DFT results

FeMoP (space group Pnma) by r2SCAN meta-GGA → mass per unit volume 8.48 g/cm^3, ΔE vs. competing phases 16 meV/atom, atomisation energy per atom 5.02 eV/atom, DOS at the Fermi level 0.37 per eV per atom
Hg4Ag5P8Cl5 (space group C2/m) by r2SCAN meta-GGA → mass per unit volume 6.00 g/cm^3, ΔE vs. competing phases -20 meV/atom, atomisation energy per atom 2.64 eV/atom